Calculated properties

N12 gives Au5Ir (#12) a density of states within about 0.2 eV of the Fermi energy of 0.561 states/eV per atom, a spin polarisation in the vicinity of the Fermi level of -12.32 % and a maximum site-projected spin moment of 0.488 Bohr magnetons.

r2SCAN-L predicts that GaFe6Si (#187) has a density of states within about 0.2 eV of the Fermi energy of 0.550 states/eV per atom, a spin polarisation in the vicinity of the Fermi level of -29.91 % and a maximum site-projected spin moment of 2.286 Bohr magnetons.